DFT results

orthorhombic Li7Cu [Cmmm], sheared by +4.5% between the [010] and [100] axes by HSE06 (remark: doubtful: it relaxed to a cell whose proportions differ from the given one's by over 8%) => density of states within about 0.2 eV of the Fermi level 0.361 states/eV per atom, energy relative to the unstrained cell 1.664 meV/atom, shear stress 0.569 GPa
cubic HfMo2 [Fd-3m] by HSE06 => density of states within about 0.2 eV of the Fermi level 0.377 states/eV per atom